First-principles data

[DFT (r2SCAN)] Bi2Zn3O6 in I-43m: density = 6.06 g/cm³, energy above competing phases = 72 meV/atom
[DFT (r2SCAN)] TaWCN in Pmm2: density = 15.30 g/cm³, energy above competing phases = 38 meV/atom, cohesive energy = 7.81 eV/atom, states at Fermi level = 0.08 per eV per atom
[DFT (r2SCAN)] NaB12 in I-42m: density = 2.47 g/cm³, cohesive energy = 5.75 eV/atom, states at Fermi level = 0.238 per eV per atom
[r²SCAN+D4] Bi2Ge3Se6 in P21: density = 6.23 g/cm³, energy above competing phases = 51 meV/atom, states at Fermi level = 0.06 per eV per atom
[DFT (r2SCAN)] Nb12Sn3Bi in Fm-3: density = 9.27 g/cm³, energy above competing phases = 0 meV/atom, cohesive energy = 5.76 eV/atom, states at Fermi level = 1.41 per eV per atom
[DFT (r2SCAN)] Li2Zr3N4 in R-3m: density = 5.78 g/cm³, energy above competing phases = 14 meV/atom, cohesive energy = 5.96 eV/atom, states at Fermi level = 0.23 per eV per atom
[DFT (r2SCAN)] Ti2O2N in P-3m1: density = 4.35 g/cm³, cohesive energy = 6.60 eV/atom, states at Fermi level = 0.428 per eV per atom
[DFT (r2SCAN)] Cu3GaS4 in Pmn21: density = 4.49 g/cm³, energy above competing phases = 14 meV/atom, cohesive energy = 3.79 eV/atom, states at Fermi level = 0.67 per eV per atom
[DFT (r2SCAN)] Na2InBO4 in I-4: density = 4.15 g/cm³, cohesive energy = 4.77 eV/atom
[DFT (r2SCAN)] MnFe6Ge2 in P-3m1: density = 8.18 g/cm³, energy above competing phases = 71 meV/atom, cohesive energy = 4.35 eV/atom, states at Fermi level = 0.32 per eV per atom
[DFT (r2SCAN)] La3Lu5Pd4 in Pmm2: density = 8.92 g/cm³, energy above competing phases = 52 meV/atom, cohesive energy = 4.74 eV/atom, states at Fermi level = 0.78 per eV per atom
[DFT (r2SCAN)] Hf5O2N5 in C2/m: density = 11.88 g/cm³, energy above competing phases = 57 meV/atom, cohesive energy = 7.49 eV/atom, states at Fermi level = 0.08 per eV per atom
[DFT (r2SCAN)] Cu3GeSe4 in I-42m: density = 5.70 g/cm³, energy above competing phases = -15 meV/atom, cohesive energy = 3.52 eV/atom, states at Fermi level = 0.52 per eV per atom
[DFT (r2SCAN)] V6O7 in Fm-3m: density = 5.64 g/cm³, cohesive energy = 6.05 eV/atom, states at Fermi level = 0.24 per eV per atom
[r²SCAN+rVV10] TlSbS2 in P21/c: density = 5.84 g/cm³, cohesive energy = 3.21 eV/atom [measured: TlSbS2 (weissbergite, P-1): density 5.79 g/cm³]
[r²SCAN+U+rVV10] Cu2TiO3 in Pmmn: density = 5.96 g/cm³, energy above competing phases = 157 meV/atom
[DFT (r2SCAN)] MgZrFe4 in F-43m: density = 6.49 g/cm³, energy above competing phases = 71 meV/atom, cohesive energy = 4.38 eV/atom, states at Fermi level = 1.10 per eV per atom
[r²SCAN+rVV10] BaBi2O4 in C2/m: density = 7.80 g/cm³, energy above competing phases = -11 meV/atom, cohesive energy = 4.55 eV/atom
[vdW-DF-cx] WTc2H in Immm: density = 13.74 g/cm³, energy above competing phases = 180 meV/atom, states at Fermi level = 0.74 per eV per atom
[DFT (r2SCAN)] Na3AlAs2 in Ibam: density = 2.82 g/cm³, energy above competing phases = -42 meV/atom, cohesive energy = 2.76 eV/atom [measured: density 2.8 g/cm³ (orthorhombic, calculated from lattice parameters, X-ray)]
[r²SCAN+U] VO in C2/m: density = 5.55 g/cm³, energy above competing phases = 25 meV/atom [measured: VO (Fm-3m): density 5.92 g/cm³ (crystal contains vacancies, below X-ray density, mass and volume)]
[r²SCAN+rVV10] BeAl2SiN4 in I-4: density = 3.27 g/cm³, energy above competing phases = 39 meV/atom, cohesive energy = 5.95 eV/atom
[DFT (r2SCAN)] ZrTi in P-6m2: density = 5.64 g/cm³, energy above competing phases = 100 meV/atom, cohesive energy = 5.09 eV/atom, states at Fermi level = 0.87 per eV per atom
[r²SCAN+rVV10] Cu2Ga4Te7 in C2: density = 5.82 g/cm³, energy above competing phases = -2 meV/atom, cohesive energy = 3.27 eV/atom [measured: Cu2Ga4Te7 (sphalerite, F-43m): density 5.93 g/cm³ (X-ray)]